Simulation summary

RPBE on r2SCAN geometries gives Bi migration by the vacancy mechanism in MoN (space group Pnma) (on Mo's site, paired with a vacancy of Mo, axes b < c < a) (remark: the same calculation in r2SCAN missed its lab check; the perfect host can distort, which makes this less sure; a structure wasn't relaxed in its final electronic state) an extrinsic diffusion activation energy (fixed vacancy concentration) of 1.82 eV.